DFT results

monoclinic Ge5Se6(10-1) slab (space group C2/m), Ge5Se6 termination above Ge5Se6 by r2SCAN => vacuum work function 5.01 eV
Sr3Pt4Al4 (space group I-43m), (100) surface, ending in 2 Pt over 2 Al by r2SCAN => vacuum work function 3.96 eV
Sr3Au4Si4 (space group Immm), (114) surface, ending in Si over Si and SrAu by r2SCAN => vacuum work function 3.52 eV
tetragonal AgCuHgGeTe4(101) slab (space group I-4), half a plane of Te termination above Ag by r²SCAN+rVV10 => vacuum work function 5.15 eV
YPdSi (space group Pmmn), (001) surface, ending in Pd over Si by r2SCAN => vacuum work function 3.80 eV
Li3Ga2 (space group R-3m), (0001) surface, ending in Li over Ga by r2SCAN => vacuum work function 2.44 eV
tetragonal Cu2BeGeTe4(110) slab (space group I-4), CuBeTe2 termination above CuGeTe2 by r²SCAN+rVV10 => vacuum work function 5.31 eV
Hf3TiN2 (space group Amm2), (001) surface, ending in Ti over N by r2SCAN => vacuum work function 3.60 eV
orthorhombic Ru7IrO16(011) slab (space group Immm), O termination above RuO2, O, Ru, O, RuO2, O, Ru, O and IrO2 by r2SCAN => vacuum work function 5.65 eV
tetragonal CrFe2Rh(101) slab (space group I4/mmm), half a plane of Cr termination above Fe by r2SCAN => vacuum work function 3.90 eV
cubic PrV2Al20(100) slab (space group Fd-3m), Pr (out of PrAl4) termination above 4 Al by r2SCAN => vacuum work function 3.60 eV
orthorhombic Sr3Pd2Ag2Ge4(100) slab (space group Immm), Sr3Pd2Ag2Ge4 termination above Sr3Pd2Ag2Ge4 by r2SCAN => vacuum work function 3.64 eV
Sr2Au3GaAl4 (space group P-4m2), (001) surface, ending in Sr over Au by r2SCAN => vacuum work function 2.31 eV
monoclinic Rh3Te4(20-1) slab (space group C2/m), Te termination above Rh, Te and Rh by r2SCAN => vacuum work function 4.71 eV
cubic Y6Al2O(111) slab (space group Fm-3m), O termination above Y3Al by r2SCAN => vacuum work function 3.49 eV
tetragonal BaIr2GaP(101) slab (space group I4mm), Ga termination above Ir by r2SCAN => vacuum work function 3.98 eV
BiTi8O7 (space group Cmmm), (130) surface, ending in half a plane of Bi over O by r2SCAN => vacuum work function 4.16 eV
cubic Ba3AlO(111) slab (space group Pm-3m), half a plane of O termination above Ba3Al by r²SCAN+rVV10 => vacuum work function 2.70 eV
orthorhombic YWB4(211) slab (space group Pbam), YWB4 termination above YWB4 by r2SCAN => vacuum work function 4.04 eV
hexagonal Y2PtSi3(10-10) slab (space group P6/mmm), half a plane of Y termination above 2 Si by r2SCAN => vacuum work function 3.03 eV
hexagonal LaRh3Si2(0001) slab (space group P6/mmm), LaSi2 termination above 3 Rh by r2SCAN => vacuum work function 3.49 eV
A15 V3Ir(111) slab, 3 V termination above Ir by r2SCAN => vacuum work function 3.91 eV
hexagonal EuZnSi(10-12) slab (space group P6_3/mmc), ZnSi termination above 2 Eu by r2SCAN => vacuum work function 3.56 eV
ScRh3Ga2 (space group P-3m1), (10-10) surface, ending in RhGa over ScRh by r2SCAN => vacuum work function 4.34 eV
orthorhombic La3Pd5Si(101) slab (space group Imma), half a plane of Pd termination above La by r2SCAN => vacuum work function 2.69 eV
Co2Ni3Cu (space group P4/mmm), (100) surface, ending in half a plane of Co2Cu over 3 Ni by r2SCAN => vacuum work function 4.44 eV
Ti2Te3 (space group R-3), (10-10) surface, ending in Ti2Te3 over Ti2Te3 by r²SCAN+rVV10 => vacuum work function 4.75 eV
L21 Co2FeAl(100) slab, FeAl termination above 2 Co by r2SCAN => vacuum work function 3.94 eV
NdFe4Sb12 skutterudite(111) slab, Fe (out of 4 Fe) termination above 3 Sb (out of NdSb6) and 3 Sb by r2SCAN => vacuum work function 4.30 eV
tetragonal Zr6CON(001) slab (space group P4_2nm), Zr2O termination above Zr2C by r2SCAN => vacuum work function 3.09 eV
Th3P4-type Nd3S4(211) slab, S termination above S and Nd by r2SCAN => vacuum work function 3.89 eV
orthorhombic MnCo5Al6(001) slab (space group Cmmm), half a plane of MnCo2 termination above 3 Al by r2SCAN => vacuum work function 4.07 eV